Calculated properties

RPBE at r2SCAN's lattice gives an arsenic–boron defect pair (As_Ga–B_Ga) in GaAs (gallium arsenide) (charge +1, Cs symmetry, local vibrational mode: the 2nd highest of 3) a harmonic wavenumber (64-site cell, one k-point) of 503 cm-1.
r2SCAN on HSE06 geometries gives Co on Ti's site in anatase TiO2 (I41/amd) (charge +1, spin 1, about Cs symmetry, nucleus: O with 3 Ti at 1.92 to 1.99 Å, 4.22 Å from the atom with the most spin, mean of 2 alike) (remark: a lower, rearranged state exists) a quadrupole coupling eQVzz/h of ¹⁷O of -0.97 MHz and a net spin on the atom (in its Voronoi cell) of 0.029 electrons.
HSE06 ΔSCF gives a Si atom (bonded to 4 O at 1.60 to 1.62 Å; 3.4 Å from the defect's centre; 4.1 Å into the amorphous SiO2 from the interface) at interstitial H (charge +1; 3.3 Å into the amorphous SiO2 from the interface) in a stack of non-crystalline Al2O3 layer over a non-crystalline SiO2 underlayer (remark: atoms' shifts narrowly missed their lab check; one small model of the interface; the frozen core made Si's shifts 12% too large in test molecules) a core-level Si 2p binding-energy shift (relative to the same atom without the defect) of 0.91 eV.
r2SCAN predicts that the H interstitial near the SiO2/Si(001) interface (model 3) (1.3 Å deep in the amorphous SiO2 measured from interface #1, number of Si bonds 1 for charge +1 e and 1 for charge -1 e) (remark: one site in one model; its rebonding leaves an atom further out short of a bond; the H stays a proton, with its electrons on the stack's own atoms; the same calculation in HSE06 missed its lab check) has an effective correlation energy U (charge 0) of -0.41 eV.
rev-vdW-DF2 predicts that the elementary step H2O* → OH* + H* on Cl-covered Rh(211) with 5.6 preadsorbed Cl atoms per nm² (slab area 1.07 × 10⁻¹⁴ cm² per cell) (remark: not checked against measurements) has a reaction energy (each species adsorbed separately) of 0.45 eV.
binary-encounter-Bethe (BEB) theory on G0W0 levels//ωB97X-D3(BJ) predicts that gaseous InMe(iBu) (name: isobutyl(methyl)indium) (remark: not checked against measurements) has an electron-impact ionization rate coefficient (Maxwellian electrons, kT = 2 eV) of 1.1e-15 m³/s, an electron-impact ionization rate coefficient (Maxwellian electrons, kT = 3 eV) of 6.4e-15 m³/s, an electron-impact ionization rate coefficient (Maxwellian electrons, kT = 5 eV) of 3.3e-14 m³/s and an electron-impact ionization rate coefficient (Maxwellian electrons, kT = 10 eV) of 1.5e-13 m³/s.
r2SCAN+rVV10//rev-vdW-DF2 predicts that the reaction Ir(MeCp)(cod)* + H* → Ir(cod)* + MeCpH* on Ir(100) (MeCpH: 1-methylcyclopentadiene, cod: 1,5-cyclooctadiene) (remark: this method puts whole depositions too far uphill) has a reaction energy (each species adsorbed separately) of -3.50 eV.
r2SCAN+rVV10 on rev-vdW-DF2 geometries gives an ordered monolayer of the phosphonic acid C18H39O3P (R-PO(OH)2 → RPO3H* + H*, R = octadecyl, H* on a surface anion) on adsorbate-free α-Al2O3(1-102) (surface density 2.74 molecules per nm², 2 in each cell) (remark: not checked against measurements; protons moved, so the layer isn't quite the equation's product) a reaction energy per molecule (from the uncoated surface and the gas, negative if favourable) of -5.64 eV.
ωB97M-V//ωB97X-D3(BJ) predicts that gaseous SnF4(C2H4) (name: (ethylene)tetrafluorotin) has a Sn 5s share of the extra electron's orbital in the fragmented anion of 47 %, a F 2p share of the extra electron's orbital in the fragmented anion of 33 %, a Sn 5p share of the extra electron's orbital in the fragmented anion of 14 %, a share of the extra electron's orbital in the fragmented anion that lies outside the free atoms' occupied shells of 4 % and a root-mean-square radius of the extra electron's orbital in the fragmented anion of 1.8 Å.
DD-RSH-CAM predicts that interstitial Cl in Ga3AlP4 (P-43m) (an ordered alloy) (remark: a lower state may be missing; this method missed its lab check) has a highest stable charge of 1 e and a lowest stable charge of -1 e.
r2SCAN gives an O atom (bonded to 2 Ga and 1 Zn; to 1 In, 2 Ga and 1 Zn without the defect; 3.48 Å from the defect) at an O vacancy (charge 0; the missing O was bonded to 2 In, 1 Ga and 1 Zn; nearest metals In at 1.8 Å, Zn at 1.9 Å, In at 2.3 Å, Zn at 3.2 Å and Ga at 3.2 Å) in amorphous In-Ga-Zn-O (In:Ga:Zn = 1:3:2) (remark: not checked against measurements; a learned potential made the glass; includes a lasting rearrangement of the glass; with the core hole its sign may differ) an initial-state O 1s binding-energy shift (relative to its element's mean in the defect-free film) of -0.03 eV and an initial-state O 1s binding-energy shift (relative to the same atom without the defect) of 0.00 eV.
HSE06 predicts that a hafnium dopant on a germanium site in hexagonal germanium dioxide (charge +1, spin 1/2, about C1 symmetry, nucleus: Ge with 4 O at 1.71 to 1.85 Å, 1.85 Å from the atom with the most spin) has a quadrupole coupling eQVzz/h of ⁷³Ge of -63.9 MHz, a field-gradient asymmetry η of 0.09, a net spin on the atom (in its Voronoi cell) of -0.010 electrons, a net s spin on the atom (in its PAW sphere) of -0.004 electrons, a net p spin on the atom (in its PAW sphere) of -0.012 electrons and a net d spin on the atom (in its PAW sphere) of 0.001 electrons.
r2SCAN predicts that a Zn atom (bonded to 4 O at 1.97 to 2.01 Å) in amorphous In-Ga-Zn-O (In:Ga:Zn = 5:1:6) (quenched structure 6, no defects) (remark: such values missed their lab check; a learned potential made the glass) has a quadrupole coupling C_Q of ⁶⁷Zn of 14.7 MHz and a field-gradient asymmetry η of 0.59.
HISS gives the nitrogen vacancy (V_N) close to the interface of single-layer WSe2 with h-BN (1.9 Å into the h-BN from interface 1, at a site bonded to 3 B, Fermi level at the VBM of monolayer WSe2, against N2 molecules) (remark: one site in one model; includes a wider rearrangement of the stack; not converged with the cell's size; not checked against measurements) a formation energy (charge +1) of 6.61 eV and a formation energy (charge 0) of 8.52 eV.
r2SCAN+rVV10 predicts that a loss peak (mostly the S-H stretch of weakly hydrogen-bonded SH2 bonded to Zn; the higher in wavenumber of 2 such) in the infrared difference spectrum (after less before, reacting groups only, field normal to the surface, 20 cm-1 line width) of the step S-H* + SiMe3(NMe2) → S-SiMe3* + HNMe2 on zinc-blende ZnS(110), with one H2S for each top Zn, a third of them split into SH and H (1.2 nm² cell) (remark: not checked against measurements; the product may have lower forms) has an infrared intensity lost (per cell, as that of one line of the same height) of 16 km/mol.
HSE06 gives a sulfur–selenium defect pair (S_Si–Se_Si) in Si (silicon) (charge +1, spin 1/2, about C3v symmetry, nucleus: S with 3 Si at 2.29 Å, part of the defect, 2.29 Å from the atom with the most spin) (remark: probably depends on the cell's size; sensitive to the k-mesh) a quadrupole coupling eQVzz/h of ³³S of 30.5 MHz, a field-gradient asymmetry η of 0.00, a net spin on the atom (in its Voronoi cell) of 0.021 electrons, a net s spin on the atom (in its PAW sphere) of 0.021 electrons, a net p spin on the atom (in its PAW sphere) of -0.007 electrons and a net d spin on the atom (in its PAW sphere) of 0.002 electrons.